[r2SCAN] cubic LiScRhSb (lithium scandium rhodium antimonide) (F-43m), neutral antisite Rh on the Li sublattice, periodic cell with 64 atoms: computed widest gap near the Fermi level = 0.249 eV, computed gap between filled and empty levels = 0.249 eV
[DSH] zircon-type LuVO4 (I41/amd): computed widest gap near the Fermi level = 5.970 eV, computed gap between filled and empty levels = 5.970 eV; vs experimental value: band gap = 3.8 eV (single crystal)
[HSE06] hexagonal yttrium selenide fluoride (P63/mmc): computed widest gap near the Fermi level = 2.764 eV, computed gap between filled and empty levels = 2.764 eV
[HSE06] BaCrS2 (P4/nmm), Y substituting for Ba, 1 in 8: computed widest gap near the Fermi level = 1.130 eV, computed gap between filled and empty levels = 0.000 eV, net spin moment of the cell = 1 μB, largest spin moment on one atom = 3.903 μB
[HSE06+D3(BJ)] Li2HOCl (P4mm), neutral H vacancy, 40-atom cell: computed widest gap near the Fermi level = 3.549 eV, computed gap between filled and empty levels = 3.470 eV, net spin moment of the cell = 1 μB, largest spin moment on one atom = 0.829 μB
[HSE06] trigonal BaIrPtO6 (barium iridium platinum oxide) (P312), neutral O vacancy, periodic cell with 27 atoms: computed widest gap near the Fermi level = 0.892 eV, computed gap between filled and empty levels = 0.892 eV, net spin moment of the cell = 5 μB, largest spin moment on one atom = 1.437 μB
[PBEsol+SOC] cubic LiCa2TcH6 (lithium calcium technetium hydride) (Fm-3m), Fe at the Tc position, 1 of 4 replaced: computed widest gap near the Fermi level = 0.970 eV, computed gap between filled and empty levels = 0.000 eV
[SOGGA] tetragonal copper aluminum telluride (I-42d), Ge at the Cu position, 1 of 8 replaced: computed widest gap near the Fermi level = 0.646 eV, computed gap between filled and empty levels = 0.000 eV; vs experimental value: undoped CuAlTe2 (I-42d): band gap = 2.06 eV
[r2SCAN] triclinic KAuHgS2 (potassium gold mercury sulfide) (P-1): computed widest gap near the Fermi level = 1.836 eV, computed gap between filled and empty levels = 1.836 eV
[LDA] TlSe-type KInS2 (I4/mcm), neutral K interstitial, 32-atom cell: computed widest gap near the Fermi level = 1.957 eV, computed gap between filled and empty levels = 0.000 eV
[CAM-B3LYP] tetragonal TiSiC2 (P-4m2): computed widest gap near the Fermi level = 3.981 eV, computed gap between filled and empty levels = 3.981 eV
[HSE06] hexagonal dipotassium diselenide (P-62m), Rb at the K position (site 1 of 2), 1 of 18 replaced: computed widest gap near the Fermi level = 1.705 eV, computed gap between filled and empty levels = 1.705 eV